Q: What does transition-state theory on ωB97M-V//r2SCAN+rVV10 give for tetrakis(dimethylamido)hafnium adsorbed on a full inhibitor layer of butylamine (bound by BuNH2 → C4H11N*; 1.7 per nm²), less one molecule per cell, on a-Si₃N₄ with 4.3 NH₂/nm² and 4.3 NH/nm² (1.16 nm² periodic slab model) (remark: not checked against measurements; one patch of a glass that a learned potential made; the slab has a lower form; with estimated vibrations)?
A: The Arrhenius activation energy of molecular desorption (250 °C) is 1.75 eV, the log10 of the rate constant of molecular desorption in s⁻¹ (150 °C) is 3.0, the log10 of the rate constant of molecular desorption in s⁻¹ (250 °C) is 6.9 and the log10 of the rate constant of molecular desorption in s⁻¹ (350 °C) is 9.6.

Task: estimate the r2SCAN+rVV10 result for wurtzite GaN with Gd on 33.3% of the cation sites (stress-free, one quasi-random Ga32Gd16N48 cell, uniform polarization reversal through the layered hexagonal structure).
Answer: spontaneous polarization (half the charge switched along c) 107.5 μC/cm², mean travel of the anions relative to the cations 1.202 Å and effective charge of an anion over its travel -3.00 e

Task: estimate the HSE06 ΔSCF on r2SCAN+rVV10 geometries result for a C atom (in C12H27HfO3; bonded to O and 3 C; one of 3 alike) of the adsorbed product of the step O-H* + Hf(OtBu)4 → O-Hf(OtBu)3* + tBuOH on α-Al₂O₃ (0001) (hydroxylated, bridging OH: 15.3 nm⁻²) (surface concentration Γ = 0.73 nm⁻²) (remark: its lab check passed, but had no case like this; the product may have lower forms).
Answer: core-level C 1s binding energy (from the vacuum level of the adsorbate-free surface, calibrated to one measured line) 290.57 eV

Task: estimate the r2SCAN+rVV10 result for initially bare Cu(111), after adsorbing 9.1 O per nm² (0.66 nm² cell) (remark: a rebuilt layer, which a real surface needn't reach).
Answer: number of broken back bonds in the cell 29

Task: estimate the transition-state theory on HSE06-D3(BJ)//r2SCAN+rVV10 result for the reaction Si-H* + Ge2H6 → Si-GeH3* + GeH4 on Si(100)-(2×1), with one H on each dimer atom (1.18 nm² cell, gas at 10 Pa) (remark: r2SCAN+rVV10 missed its lab check on sticking probabilities; with estimated vibrations).
Answer: log10 of the rate constant of the reaction from the adsorbed state in s⁻¹ (250 °C) -10.1

Q: What does transition-state theory on rev-vdW-DF2//r2SCAN+rVV10 give for the reaction HfCp2Me2 → C12H15Hf* + H* (by C-H scission; HfCp2Me2 = bis(cyclopentadienyl)dimethylhafnium) on clean Pt(111) (1.07 nm² periodic slab, gas held at 10 Pa) (remark: this method missed its lab check on sticking probabilities; a lower, reacted state exists; its electronic state is in doubt; with estimated vibrations)?
A: The Arrhenius activation energy of the reaction from the adsorbed state (250 °C) is 0.14 eV, the log10 of the rate constant of the reaction from the adsorbed state in s⁻¹ (250 °C) is 11.4, the log10 of the reverse rate constant in s⁻¹ (250 °C) is 5.1 and the log10 of the reaction probability per collision (250 °C) is 0.0.

Q: What does PBEsol ΔSCF on r2SCAN+rVV10 geometries give for a C atom (in C6H17N3Si; bonded to 3 H and N; C-N 1.45 Å) of reacted SiH(NMe2)3 (split into C6H18N3Si (on W) and H (on W)) on clean W(110) (surface concentration Γ = 0.88 nm⁻²) (remark: its lab check passed, but had no case like this; other products may be lower; the hole is probably overscreened in this small cell)?
A: The core-level C 1s binding energy (from the Fermi level, calibrated to one measured line) is 285.59 eV.

Q: What does PBEsol ΔSCF on r2SCAN+rVV10 geometries give for a Cl atom (bonded to 2 Hf of the surface) of reacted Si2Cl6 (split into Cl4Si2 (on Hf and O) and 2 × Cl (on Hf)) on bare monoclinic HfO2(-111) (coverage 0.76 per nm²) (remark: not checked against measurements; other products may be lower)?
A: The core-level Cl 2p3/2 binding-energy shift (relative to Cl bonded to Si in gaseous Si2Cl6) is -2.90 eV.

Task: estimate the scalar-relativistic MP2 result for the isolated neutral Li–Ir diatomic system (lowest electronic state found, relative to the separated-atom limit) (remark: not checked against measurements).
Answer: interaction energy (0.4 Å apart) 713.7 eV, interaction energy (0.45 Å apart) 509.2 eV, interaction energy (0.5 Å apart) 369.9 eV and interaction energy (0.6 Å apart) 205.1 eV

Task: estimate the scalar-relativistic r2SCAN result for the isolated neutral Ne–Xe diatomic system (lowest-energy spin-unrestricted solution found).
Answer: net number of unpaired spins (3 Å apart) 0.00 and net number of unpaired spins (3.25 Å apart) 0.00

Q: What does a collision-limit estimate on ωB97M(2)//PBE0-D3(BJ) give for the gas-phase reaction SiBr(NMe2)3 → Si(NMe2)3 + Br (remark: not checked against measurements)?
A: The log10 of an upper bound on the high-pressure rate constant in s⁻¹ (200 °C) is -30.4, the log10 of an upper bound on the high-pressure rate constant in s⁻¹ (300 °C) is -22.1 and the log10 of an upper bound on the high-pressure rate constant in s⁻¹ (400 °C) is -16.3.

Q: What does HSE06 on r2SCAN geometries give for a Ga atom (with a share of the trapped electrons; neighbours O at 1.78, 1.92 and 2.02 Å; nearest metal Ga at 2.34 Å; 3.4 Å from the defect) at interstitial H (charge -1; as a hydroxyl; nearest metals Ga at 2.5 Å, In at 2.7 Å, In at 3.0 Å, In at 3.0 Å and In at 3.3 Å) in amorphous In-Ga-Zn-O (In:Ga:Zn = 3:1:1) (remark: such values missed their lab check; a learned potential made the glass; it may ionize in a larger cell; metals trap two of the electrons, and in HSE06 such forms are almost never as stable as charge +1; includes a lasting rearrangement of the glass)?
A: The quadrupole coupling C_Q of ⁷¹Ga is -40.8 MHz and the field-gradient asymmetry η is 0.47.

Q: What does HSE06 give for wurtzite GaN with Mg on 16.7% of the cation sites and Ge on 16.7% of the cation sites (stress-free, one quasi-random Ga32Mg8Ge8N48 cell) (remark: not checked against measurements)?
A: The electromechanical coupling kt² is 2.2 %.

Q: What does one-shot HSE06 on r2SCAN+rVV10 orbitals and geometries give for a free-standing (100) film of 6 cation layers cut from rutile (P42/mnm) TiO2 (2×2 cell, with 3 HF taken up on each face per 54 Å² cell) (remark: not checked against measurements; sensitive to the arrangement of H; the k-mesh can miss a band edge)?
A: The ionisation energy (mean of both faces) is 8.50 eV.

Task: estimate the r2SCAN result for polar orthorhombic (Pca21) ZrO2 with La on 3.12% of the cation sites and Ta on 3.12% of the cation sites (stress-free, one quasi-random Zr30LaTaO64 cell, single domain, axis 1 the long one and 3 along the polarization as counted from fluorite) (remark: not checked against measurements).
Answer: piezoelectric constant d33 -2.2 pm/V, piezoelectric constant d31 -5.2 pm/V, piezoelectric constant d32 -2.5 pm/V, piezoelectric constant d15 -4.1 pm/V, piezoelectric constant d24 9.2 pm/V and piezoelectric constant d33,f of a clamped film (along c) -4.46 pm/V

Task: estimate the r2SCAN result for a Zn atom (neighbours O at 1.98, 2.00, 2.01 and 2.18 Å; nearest metal Zn at 2.71 Å; 3.96 Å from the defect) at interstitial H (charge 0; as H on metal; nearest metals Zn at 1.7 Å, Zn at 1.7 Å, Ga at 2.9 Å, Zn at 3.0 Å and Zn at 3.1 Å) in amorphous gallium-zinc oxide (1:5 Ga:Zn) (remark: a learned potential made the glass; the structure isn't a minimum in HSE06; this form is never the stable one in HSE06).
Answer: net s spin on the atom (in its PAW sphere) -0.002 electrons, net p spin on the atom (in its PAW sphere) 0.000 electrons and net d spin on the atom (in its PAW sphere) 0.004 electrons